threefold-coordinated O adjacent to Sn and Nb in HfO₂ at Δμ(O) = −1 eV
functional: VASP (PBEsol, Makov-Payne)
thermal ionisation energy of the first trapped electron: 1.10 eV
optical trap depth E_opt for the first electron: 1.76 eV
correlation energy (U): 0.292 eV
E_binding: -0.00111 eV